Simulation summary

LuPd(110) on top of hexagonal La(0001) / r2SCAN+rVV10 / ideal work of separation (W_sep): 2.01 J m-2 / shortest film–substrate distance: 2.94 angstrom / work function of LuPd minus that of La: 0.209 eV
Ca2Nb2O7(110) on top of NbRuSb(110) / r2SCAN+rVV10 / ideal work of separation (W_sep): 1.06 J m-2 / shortest film–substrate distance: 1.94 angstrom
YOBr on HfS2 / r2SCAN+rVV10 with HSE06 band edges (remark: this method failed a lab check: barrier for holes) / band offset VBM(HfS2) − VBM(YOBr): 1.14 eV
CuAlTe2(103)/NiBr2(0001), lattice match 2 / r2SCAN+rVV10 with HSE06 band edges / band offset VBM(CuAlTe2) − VBM(NiBr2): 1.42 eV / band offset CBM(CuAlTe2) − CBM(NiBr2): 0.247 eV
Ccce AuSn4(010) on C2/m Pt3Si(110) / r2SCAN+rVV10 / ideal work of separation (W_sep): 1.99 J m-2 / shortest film–substrate distance: 2.65 angstrom / work function of AuSn4 minus that of Pt3Si: -1.09 eV
Nb7B6C3 [Cmmm] / r²SCAN / magnetic moment: 0.00 Bohr magnetons per atom
NiCl2(0001)/hexagonal MoTe2(0001) / r2SCAN+rVV10 with HSE06 band edges / band offset VBM(NiCl2) − VBM(MoTe2): -2.70 eV / band offset CBM(NiCl2) − CBM(MoTe2): 0.324 eV
P3121 Te(10-10) on Pm-3m CsBr(110) / r2SCAN+rVV10 / ideal work of separation (W_sep): 0.300 J m-2 / shortest film–substrate distance: 3.47 angstrom / interface dipole (ID): 0.545 eV